First-principles data

compound & space group & case & experiment & functional & remark & result \\
\hline
Na$_3$LiBr$_3$Cl & R3m & - & - & DFT-PBE & doubtful & reciprocal of the direction-averaged inverse hole effective mass 2.558 m_0 \\
La$_2$B$_4$O$_8$BrCl & P1 & - & - & DFT-r2SCAN & doubtful & reciprocal of the direction-averaged inverse hole effective mass 2.025 m_0 \\
2H-SnS$_2$ & - & 2D form, 2L & - & optB86b-vdW & - & reciprocal of the direction-averaged inverse hole effective mass 0.448 m_0 \\
In$_2$Ga$_6$P$_6$SbAs & P1 & - & - & DFT-r2SCAN & - & reciprocal of the direction-averaged inverse hole effective mass 0.174 m_0; formation energy referenced to the P1 phases of InGa$_3$P$_3$As and InGa$_3$P$_3$Sb 3.015 meV/atom \\
Al2In4As5P & P1 & - & - & PBEsol+D3 & - & reciprocal of the direction-averaged inverse hole effective mass 0.082 m_0 \\
Cu3TaTe3Se & R3m & - & - & DFT-PBEsol & - & reciprocal of the direction-averaged inverse hole effective mass 0.365 m_0; Hill shear modulus 24.16 GPa; Young's modulus (Voigt–Reuss–Hill average) 59.83 GPa; maximum phonon frequency at Γ (simulation cell) 266.8 1/cm; formation energy referenced to the P$\bar{4}$3m phases of Cu$_3$TaTe$_4$ and Cu$_3$TaSe$_4$ 1.518 meV/atom \\
InGa$_2$Al$_2$P$_5$ & R3m & - & - & vdW-DF2 & - & reciprocal of the direction-averaged inverse hole effective mass 0.317 m_0 \\
BiSbSTe$_2$ & R3m & 2D form, 3L & - & PBE+D3(BJ) & doubtful: the gap is so narrow that the bands may be inverted & reciprocal of the direction-averaged inverse hole effective mass 0.631 m_0 \\
In$_3$GaAlP$_5$ & Imm2 & - & - & DFT-PBEsol & - & reciprocal of the direction-averaged inverse hole effective mass 0.191 m_0; Hill shear modulus 37.62 GPa; Young's modulus (Voigt–Reuss–Hill average) 96.44 GPa; polycrystalline Poisson's ratio ν (Hill average) 0.282; estimated Vickers hardness (empirical correlation) 5.681 GPa \\
ordered Sn$_{0.5}$Si$_{0.5}$O$_2$ & Pc & - & - & SCAN & doubtful & reciprocal of the direction-averaged inverse hole effective mass 4.767 m_0 \\
Sr2HfTiO6 & I4/m & - & - & DFT-PBE & - & reciprocal of the direction-averaged inverse hole effective mass 1.909 m_0 \\
Sr$_3$ZrHfTiO$_9$ & Amm2 & - & - & mBJ & - & reciprocal of the direction-averaged inverse hole effective mass 1.637 m_0 \\
Pb2CaWO6 & I4/m & - & - & r2SCAN+rVV10 & - & reciprocal of the direction-averaged inverse hole effective mass 0.746 m_0; maximum phonon frequency at Γ (simulation cell) 827.8 1/cm \\
LaY3O4I4 & I4mm & - & - & PBE+D3(BJ) & doubtful & reciprocal of the direction-averaged inverse hole effective mass 0.706 m_0 \\
LaLuO3 & P21/m & - & - & DFT-r2SCAN & doubtful & reciprocal of the direction-averaged inverse hole effective mass 5.160 m_0 \\
InGaSSe & R3m & - & - & DFT (LDA) & - & reciprocal of the direction-averaged inverse hole effective mass 0.199 m_0; Hill shear modulus 19.82 GPa; Young's modulus (Voigt–Reuss–Hill average) 49.59 GPa; elastic stiffness constant C$_{11}$ 92.57 GPa; elastic stiffness constant C$_{12}$ 28.11 GPa \\
ordered GeS$_{0.5}$Se$_{0.5}$ & P2$_1$/m & - & - & GLLB-SC & - & reciprocal of the direction-averaged inverse hole effective mass 0.525 m_0 \\
HfS3 & P21/m & sheet, 2 layers & - & PBE+D3(BJ) & - & reciprocal of the direction-averaged inverse hole effective mass 0.480 m_0 \\
CdMgZn$_2$S$_2$Se$_2$ & P2 & - & - & DFT-PBEsol & - & reciprocal of the direction-averaged inverse hole effective mass 0.350 m_0; Hill shear modulus 22.10 GPa; Young's modulus (Voigt–Reuss–Hill average) 59.28 GPa; maximum phonon frequency at Γ (simulation cell) 338.6 1/cm; formation energy referenced to the Cmm2 phases of CdZn$_3$S$_2$Se$_2$ and CdMg$_3$S$_2$Se$_2$ 5.419 meV/atom; polycrystalline Poisson's ratio ν (Hill average) 0.342 \\
AlInGa4As6 & Cm & - & - & DFT-PBEsol & - & reciprocal of the direction-averaged inverse hole effective mass 0.081 m_0; Hill shear modulus 38.94 GPa; Young's modulus (Voigt–Reuss–Hill average) 97.88 GPa; maximum phonon frequency at Γ (simulation cell) 348.2 1/cm; formation energy referenced to the Imm2 phases of InGa$_2$As$_3$ and AlGa$_2$As$_3$ 2.541 meV/atom \\
MoSSe & Cm & sheet, 2 layers & - & rev-vdW-DF2 & - & reciprocal of the direction-averaged inverse hole effective mass 1.321 m_0 \\
ScCu2InO4 & P-3m1 & - & - & DFT (LDA) & doubtful & reciprocal of the direction-averaged inverse hole effective mass 1.308 m_0 \\
BiSbTe3 & P2/m & - & BiSbTe3 (R-3m): hole mass 0.14 m_e (single crystal, cyclotron mass, field normal to sample surface, p-type metallic sample, Shubnikov-de Haas oscillations) & PBE+D3 & doubtful: the gap is so narrow that the bands may be inverted & reciprocal of the direction-averaged inverse hole effective mass 0.077 m_0 \\
NiClI & R3m & - & - & r2SCAN+rVV10 & doubtful & reciprocal of the direction-averaged inverse hole effective mass 0.623 m_0 \\
Na$_6$CuAgO$_4$ & R$\bar{3}$ & - & - & PBEsol+U & doubtful & reciprocal of the direction-averaged inverse hole effective mass 3.106 m_0 \\
PbHg$_2$SeTe$_2$ & Cm & - & - & LAK & doubtful & reciprocal of the direction-averaged inverse hole effective mass 0.535 m_0 \\
Cu2WS2Se2 & Fmm2 & - & - & PBE+D3(BJ) & - & reciprocal of the direction-averaged inverse hole effective mass 0.700 m_0; Hill shear modulus 21.88 GPa; Young's modulus (Voigt–Reuss–Hill average) 53.54 GPa; polycrystalline Poisson's ratio ν (Hill average) 0.224 \\
ordered W$_{0.5}$Mo$_{0.5}$O$_3$ & Pmn2$_1$ & - & - & rev-vdW-DF2 & - & reciprocal of the direction-averaged inverse hole effective mass 1.834 m_0 \\
Cs$_2$AgAuO$_2$ & Fmmm & - & - & DFT-PBE & doubtful & reciprocal of the direction-averaged inverse hole effective mass 3.387 m_0 \\
Si$_2$P$_2$S & Cmc2$_1$ & - & - & DFT-PBEsol & - & reciprocal of the direction-averaged inverse hole effective mass 0.425 m_0; Hill shear modulus 38.05 GPa; Young's modulus (Voigt–Reuss–Hill average) 87.40 GPa; polycrystalline Poisson's ratio ν (Hill average) 0.148; v$_L$ (polycrystal) 6.013 km s⁻¹ \\
Li2TaNbO6 & R-3 & - & - & DFT-PBEsol & - & reciprocal of the direction-averaged inverse hole effective mass 1.680 m_0; Hill shear modulus 99.19 GPa; Young's modulus (Voigt–Reuss–Hill average) 242.9 GPa; elastic stiffness constant C$_{11}$ 268.7 GPa; elastic stiffness constant C$_{12}$ 50.54 GPa \\
Y$_2$ScGaN$_4$ & R3m & - & - & r2SCAN+rVV10 & - & reciprocal of the direction-averaged inverse hole effective mass 0.600 m_0 \\